Calculated properties

BEEF-vdW, on RPBE's structures gives the (001) surface of Rh$_2$BiTe$_3$ (P2$_1$, #4) an adsorption energy of C by BEEF-vdW of 4.06 eV, an adsorption energy of CH3 by BEEF-vdW of 0.75 eV and an adsorption energy of C less that of CH3 by BEEF-vdW of 3.31 eV. BEEF-vdW, on RPBE's structures gives the (0001) surface of Zn$_{12}$Ir$_3$Ru (P$\bar{6}$m2, #187) an adsorption energy of C by BEEF-vdW of 3.22 eV, an adsorption energy of CH3 by BEEF-vdW of 0.78 eV and an adsorption energy of C less that of CH3 by BEEF-vdW of 2.43 eV.